Formula	Case	Functional	Remark	O 1s BE shift (ref. O bound to H and O in H2O2 gas) [eV]
hydroxylated monoclinic HfO2(-111), with 2.3 terminal OH and 2.3 bridging OH per nm²	O atom (bonded to H and O; donating an H bond to O) of intact adsorbed H2O2, coverage 0.76 per nm²	PBEsol ΔSCF on r2SCAN+rVV10 geometries	not checked against measurements; less sure, as electrons probably drifted into a level that the hole pulls down	-2.58